DFT results

At the HSE06 on r²SCAN geometries level, a Zn atom (bonded to 4 O; 3.51 Å from the defect) at an O vacancy holding two H (charge 0; as two H on metals; the missing O was bonded to 2 In and 1 Ga; nearest metals Ga at 1.8 Å, In at 2.3 Å, Zn at 2.8 Å, In at 2.9 Å and Zn at 3.5 Å) in InGaZnO₄ (amorphous, quench rate = 270 K/ps) (remark: such values missed their lab check; a learned potential made the glass; includes a lasting rearrangement of the glass) shows a QCC C_Q for Zn-67 of 38.5 MHz.